At the OFR2 level, FeAl2B2 (No. 127) shows an average DOS within approximately ±0.4 eV of the Fermi level of 0.344 states/eV per atom, a spin polarization around the Fermi energy of 7.34 % and a largest single-site spin moment (m_max) of 0.301 μ_B.
According to r2SCAN+SOC, Pd3TeSe3 (No. 8) has an average DOS within approximately ±0.4 eV of the Fermi level of 0.489 states/eV per atom.
According to r2SCAN+SOC, the (001) face of Y3Cu2Zn4 (No. 12) (d_slab = 22.7 Å) has a calculated band gap of 0.0 eV.
According to r²SCAN, the (110) face of MnFeAl2 (No. 63) (d_slab = 8.1 Å) (remark: doubtful: it includes the strain energy of another functional's geometry) has an E_surf of 1.6 J/m².
At the PET-OMat-S (machine-learned potential) level, a gold dopant on a nickel site (next to 3 Fe and 9 Ni) in FeNi4 (No. 166) (1/28 substitution) shows a ΔE_sub of 0.6 eV.
According to GGA-PBEsol, the (0001) surface of Fe4CoAl2 (R-3m) (11.5 Å film) has a magnetic moment of 1.1 μB/atom.
At the r2SCAN-L level, a neutral hydrogen interstitial defect in MgIrP (No. 62) (pure-element reservoirs, 24-atom supercell) (remark: doubtful: it includes the strain energy of another functional's geometry) shows a ΔE_f of 0.8 eV.
According to GGA-PBEsol, an arsenic dopant on a selenium site in LiCu2TaSe4 (No. 111) (1/16 substitution) has a ΔE_sub of 2.0 eV.
According to GGA-PBEsol, a platinum dopant on a nickel site in Ni3In (No. 194) (1/18 substitution) has a ΔE_sub of -0.4 eV.
At the r²SCAN level, Ru substituting for Rh in La6RhCo (R-3) (1 in 4) shows an average DOS within approximately ±0.4 eV of the Fermi level of 1.082 states/eV per atom.
According to r2SCAN+D3(BJ)-ATM, a neutral gallium monovacancy (next to 3 N and 1 P) in Ga5AlN3P3 (No. 8) (pure-element reservoirs, 36-atom supercell) has a ΔE_f of 4.6 eV.
At the vdW-DF3-opt1 level, the (001) face of cubic Zr2C (d_slab = 9.3 Å) shows a vacuum work function of 3.7 eV.
At the SevenNet-0 (machine-learned potential) level, a neutral oxygen monovacancy (site 1 of 3) in ScBi3O6 (No. 14) (pure-element reservoirs, 40-atom supercell) shows a ΔE_f of 3.4 eV.
At the GGA-PBEsol level, YScCS (No. 186) (remark: without LO-TO splitting) shows a highest-frequency Γ mode without LO–TO splitting of 568 cm-1.
At the GGA-PBEsol level, a neutral In vacancy (11-fold site) in YbCoIn5 (P4/mmm) (28-atom cell) (remark: doubtful: the average over energy may be far from the value at the Fermi level itself, and can even change the other way) shows an average DOS within approximately ±0.4 eV of the Fermi level of 1.607 states/eV per atom.
According to GGA-PBEsol, a tin dopant on a palladium site in B2 PdAl (No. 221) (1/16 substitution) (remark: doubtful) has a ΔE_sub of 2.9 eV.
According to HSE, the (010) face of LaY2ScO6 (No. 8) (d_slab = 3.7 Å) has a calculated E_g (direct) of 4.455 eV.
According to r2SCAN+D3(BJ)-ATM, a silicon dopant on a bismuth site in LaBiAl2O6 (No. 44) (1/4 substitution) has a net spin magnetization integrated over the cell of 1 μ_B.
At the DFT-LDA level, the (010) surface of CsNa2H3 (Immm) (9.5 Å film) shows a CBM depth below vacuum of 1.6 eV.
At the r²SCAN level, the (010) face of SnZrS3 (No. 62) (d_slab = 3.7 Å) shows an ionization energy of 6.4 eV.
At the GGA-PBEsol level, the (100) face of ErCu2Si2 (No. 139) (d_slab = 7.8 Å) shows a magnetic moment of 0.5 μB/atom.
At the HSE level, HfTi4C5 (No. 12) shows an average DOS within approximately ±0.2 eV of the Fermi level of 0.098 states/eV per atom.
According to r²SCAN, the (10-10) surface of Hf2Co3Ge (P63/mmc) (8.6 Å film) has an average DOS within approximately ±0.2 eV of the Fermi level of 0.940 states/eV per atom.
According to TM, a calcium dopant on a cadmium site in chalcopyrite CdGeAs2 (1/10 substitution) (remark: doubtful: it includes the strain energy of another functional's geometry) has a ΔE_sub of -1.2 eV.
At the GGA-PBEsol level, Zr8C5N (No. 71) shows an enthalpy of formation of -1.0 eV/atom.
According to r²SCAN, a neutral magnesium monovacancy in Mg2Pt6B (No. 123) (pure-element reservoirs, 36-atom supercell) has a ΔE_f of 3.5 eV.
According to GGA-PBEsol, Ba3Dy2O5Cl2 (No. 69) has a cell parameter a of 6.189 angstrom, a lattice constant b of 6.190 angstrom and a cell length c of 24.73 angstrom.
According to MEAM (force field), the (101) surface of Pt2Ni3 (I4/mmm) (7.9 Å film) has an E_surf of 1.8 J/m².
At the r2SCAN+D3(BJ) level, V6RhCu (No. 200) shows an average DOS within approximately ±0.4 eV of the Fermi level of 0.996 states/eV per atom.
According to r²SCAN, the (11-20) face of Hf2PtNiSi2 (No. 160) (d_slab = 4.2 Å) has an ionization energy of 4.0 eV.
At the PET-OMat-S (machine-learned potential) level, a neutral indium-on-cadmium antisite in spinel CdIn2Se4 (No. 227) (pure-element reservoirs, 28-atom supercell) shows a ΔE_f of 0.3 eV.
According to r²SCAN, RuCo2Ag (No. 156) has a magnetic moment of 0.9 μB/atom.